When the V_C–N complex in AlCTi₂ (P6₃/mmc, #194) (nearest neighbors of N: 6 Ti) is calculated with r2SCAN+rVV10 on rescaled r2SCAN geometries (remark: not checked against measurements), the interstitial N–vacancy binding energy without zero-point correction (positive = attractive) is 4.06 eV and the N–vacancy binding energy (relative to interstitial N, positive for attraction, with r2SCAN ZPE correction) is 4.05 eV.